We ran r²SCAN on the (110) surface of tetragonal Sc2TiN3 [I4/mmm, No. 139] and found that its work function is 2.41 eV. When rhombohedral Mg2MnNi3 [R-3m, No. 166] is calculated with r²SCAN, the density is 5.66 g/cc, the decomposition energy ΔE_d (compound minus competing phases) is 31 meV per atom, the atomisation energy per atom is 3.60 eV atom⁻¹ and the electronic DOS g(E_F) is 0.47 per eV per atom. When monoclinic MoSe3 [C2, No. 5] is calculated with r²SCAN+rVV10, the E_f is -0.54 eV atom⁻¹. We ran r²SCAN on cubic ScCoPdIn [F-43m, No. 216] and found that its density is 8.16 g/cc, its decomposition energy ΔE_d (compound minus competing phases) is 42 meV per atom, its atomisation energy per atom is 4.38 eV atom⁻¹ and its electronic DOS g(E_F) is 0.33 per eV per atom.